Simulation summary

Q: What does DFT (r2SCAN) give for Sb on W's site in WO3 (P21/c)?
A: The number of unpaired electrons per defect of charge +2 is 1, the number of unpaired electrons per defect of charge +1 is 0.0, the number of unpaired electrons per defect of charge 0 is 1 and the number of unpaired electrons per defect of charge -1 is 0.0.

Task: estimate the transition-state theory on ωB97M-V//r2SCAN+rVV10 result for TaCl5 adsorbed on amorphous Si3N4 film surface with NH2 and NH site densities of 4.3 and 4.3 nm⁻², respectively (1.16 nm² supercell, gas pressure 10 Pa) (remark: not checked against measurements; includes a surface proton's move; one patch of a glass that a learned potential made; the slab has a lower form).
Answer: log10 θ_eq of the intact molecule at 250 °C, neglecting reactions 0.0